| compound | space group | functional | remark | result |
|---|---|---|---|---|
| monoclinic ordered Cd0.25Zn0.75Se0.5Te0.5 | Pm, monoclinic | BEEF-vdW | - | E_f -0.56 eV atom⁻¹ |
| HgZnSe2 | P3m1 | Stillinger-Weber (force field) | - | lowest zone-centre optic mode frequency (negative when imaginary) 34.89 1/cm |
| B8 BeTe | - | r²SCAN+D3(BJ) | - | E_f 0.09 eV atom⁻¹ |
| In3Al2SbSe6 | C2/m | PBEsol | without LO-TO splitting | ω_max(Γ) 289 1/cm |